First-principles data

## aqueous oxidation of the Si-C bond in Si(OH)2F-CH2SiH3, a cluster model of SiC or SiCO, by the HO2⁻ anion, extra explicit H2O: 3, etchant: 1 mol/L, reaction type: multistep oxidation
ωB97M-V/SMD//B3LYP-D4 results
remark: this method missed its lab check; probably too high, as this functional overestimates saddles with a long O-O bond
gas-phase electronic contribution to ΔG‡ at 25 °C: 123.9 kJ mol⁻¹
implicit solvation term in ΔG‡ (25 °C): 3.2 kJ mol⁻¹
vibrational zero-point term in the activation Gibbs energy at T = 25 °C: -4.9 kJ mol⁻¹
thermal enthalpy component of the free energy barrier at 25 °C: -2.0 kJ mol⁻¹
-TΔS term in the Gibbs free energy barrier at 25 °C: 7.5 kJ mol⁻¹

## reactant complex of the gas-phase abstraction Ti(CH3)2Cp2 + H → Ti(CH2)(CH3)Cp2 + H2, doublet spin state
PW6B95-D3(BJ)//ωB97X-D3(BJ) results
remark: not checked against measurements
H(298 K) − ΣH(free reactants, 298 K): -1.8 kJ mol⁻¹

## H interstitial near the amorphous HfO2/monolayer WS2 interface, d = 4.3 Å from interface 1 into a-HfO2, first shell: 1 Hf / 1 O (charge +1), 2 Hf (charge -1)
TASK results
remark: one site in one model; shallow levels aren't counted
thermodynamically stable charge state over the entire 1L-WS2 band gap: 1 e

## indium gallium oxide (amorphous, 3 In per 1 Ga), O atom (bonded to 4 In; 2.88 Å from the defect) at interstitial H (charge -1; as a hydroxyl; nearest metals In at 2.5 Å, In at 2.5 Å, In at 2.6 Å, In at 2.8 Å and In at 3.2 Å)
r2SCAN meta-GGA results
remark: not checked against measurements; a learned potential made the glass; metals trap two of the electrons, and in HSE06 such forms are almost never as stable as charge +1; includes a lasting rearrangement of the glass; without the cell's charged background, about 0.2 eV higher per unit of positive charge; with the core hole its sign may differ
initial-state O 1s core-level binding energy shift relative to the O average in the defect-free film: 0.00 eV
ΔEB(O 1s, initial state) with respect to the same site in the defect-free cell: -0.04 eV

## gas-phase dissociation Rh(NMe2)⁺ → Rh + NMe2⁺ (rearranged)
ωB97M-V//ωB97X-D3(BJ) results
remark: not checked against measurements; a ground state's spin is unsure; an atom's spin-orbit lowering may be too small
D(0 K): 1.32 eV

## non-polar orthorhombic (Pbcn) HfO2 with Mg on 3.12% of the cation sites and Nb on 6.25% of the cation sites, stress-free, one quasi-random Hf29Nb2MgO64 cell
r2SCAN+rVV10 results
remark: not checked against measurements
minimum pseudocubic lattice parameter: 4.887 angstrom
intermediate pseudocubic lattice constant: 5.190 angstrom
longest cell edge in the pseudocubic setting: 5.706 angstrom

## gallium zinc oxide (amorphous, 1 Ga per 5 Zn), O atom (neighbours Ga at 1.87 Å (which has 4 O), Zn at 1.96 Å (4 O), Zn at 1.99 Å (4 O), Ga at 2.21 Å (5 O)), no defects, quench #6, broadening = 1 eV, energy calibrated to expt. ZnO peak
r2SCAN with a full core hole results
remark: such values missed their lab check; a learned potential made the glass
O K-edge absorption threshold (taken at a cross-section of 0.25 Mb): 532.41 eV
absorption-weighted mean photon energy ⟨E⟩ at the O K edge from 528 to 548 eV: 538.60 eV
energy position of peak 1 of 3 in the O K-edge X-ray absorption near-edge structure: 535.7 eV
hν at the 2nd of 3 O K-edge absorption maxima: 540.7 eV
E_peak (O K-edge absorption, peak 3 of 3): 546.4 eV

## bare monoclinic HfO2(001), C atom (bonded to 2 H, C and Al; one of 2 alike) of intact adsorbed AlEt3, coverage 0.95 per nm²
r2SCAN on r2SCAN+rVV10 geometries results
remark: the surface is metastable, as it has a lower form; at best metastable, as a reacted form is lower
ground-state Bader charge of C: -0.60 e
Bader charge on C in the core-hole state, including the charge of the hole: -1.30 e
screening electrons gained by the adsorbate with the core hole (Bader count, which overstates charge transfer): 0.14
initial-state C 1s CLS range over like atoms (max − min): 0.12 eV